First-principles data

| formula | system | theory | remark | result |
|---|---|---|---|---|
| one NH3 molecule on a free-standing h-BN monolayer with a pore of four hexagons fused like pyrene (16 atoms removed), each of the 10 pore-edge atoms saturated by one H | the relaxed defect's two sides differ, and one is called the upper | r2SCAN+rVV10 | r2SCAN+rVV10 missed its lab check on the few such cases measured; only a gas that has settled in a well meets a barrier | energy relative to the free gas (at the transition state for passing through) -0.30 eV |
| one H2 molecule on free-standing graphene with a four-atom hole (one C and its three neighbours) | - | rev-vdW-DF2 on r2SCAN+rVV10 geometries | r2SCAN+rVV10 missed its lab check on the few such cases measured; partly strain, at r2SCAN+rVV10's lattice constant | energy relative to the free gas (at the transition state for passing through) 1.15 eV; barrier to pass through the sheet from its physisorption well 1.20 eV |
| single H2 molecule on a pristine free-standing 1H-MoS2 monolayer | - | r2SCAN+rVV10 | r2SCAN+rVV10 missed its lab check on the few such cases measured; one such state, which may not be the lowest | energy relative to the free gas (dissociated and chemisorbed) 2.86 eV |
| one He atom on free-standing monolayer 1H-MoS2 with a vacancy of one Mo and all its six S neighbours | - | rev-vdW-DF2 on r2SCAN+rVV10 geometries | r2SCAN+rVV10 missed its lab check on the few such cases measured; the empty opening is metastable; partly strain, at r2SCAN+rVV10's lattice constant | energy relative to the free gas (at the transition state for passing through) 0.46 eV; barrier to pass through the sheet from its physisorption well 0.49 eV |
| single He atom on a pristine freestanding 1H-MoTe2 monolayer | - | RPBE-D3(0) on r2SCAN+rVV10 geometries | r2SCAN+rVV10 missed its lab check on the few such cases measured; partly strain, at r2SCAN+rVV10's lattice constant | energy relative to the free gas (at the transition state for passing through) 3.81 eV; barrier to pass through the sheet from its physisorption well 3.84 eV; barrier from its well within the opening to the highest point of its way through 0.37 eV |